Calculated properties

Hg3(HF)2(OH)3F3 (P21) by r2SCAN+rVV10 → volume per atom 11.4 Å^3/atom
Ti31S32 (Cm) by a learned potential, on slabs that it relaxed and DFT didn't → weighted surface energy ⟨γ⟩ from the Wulff construction (slabs optimised with an ML potential, not with DFT) 1.37 J/m2, percentage area of the dominant form in the equilibrium habit, from slabs optimised with a machine-learned interatomic potential and not DFT 45 %, flatness of the equilibrium crystal shape from slabs relaxed with a machine-learning potential rather than DFT 1.71, equilibrium morphology elongation (slabs optimised with an ML potential, not with DFT) 1.11, equilibrium morphology sphericity (slabs optimised by ML potential, not by DFT) 0.84
BaIrO2 (Cmcm), (110) surface by the study of adsorption in BEEF-vdW (on RPBE's structures) → BEEF-vdW ensemble uncertainty in the O adsorption energy 0.26 eV, BEEF-vdW ensemble standard deviation of the CO adsorption energy 0.22 eV, BEEF-vdW ensemble spread of the difference between the O* and CO* binding energies 0.32 eV
Zn4GeTe5 (I-4), (210) surface by r2SCAN+rVV10 → VBM depth below vacuum 5.00 eV
Ag2PbO2 (C2/c) by G0W0 from r2SCAN (with r2SCAN's spin-orbit coupling added) → calculated minimum direct band gap (G0W0+SOC) 2.44 eV, calculated difference between the direct and fundamental band gaps (G0W0+SOC) 0.39 eV
Sc2HfIr (Cmcm) by DFT-r2SCAN → mass density 9.14 g cm⁻³, energy above the lowest-energy combination of other phases 109 meV atom⁻¹, atomisation energy per atom 5.97 eV per atom, DOS at the Fermi level 0.79 per eV per atom
Mg4NiTe4 (P-43m) by r2SCAN+rVV10 → volume per atom 23.6 Å^3/atom
Ba8Sb2Te2S3 (C2/m) by r2SCAN+rVV10 → maximum atomic magnetic moment μ_max 0.08 μ_B, μ0M 0.02 T, absolute spin polarisation at the Fermi level 64 %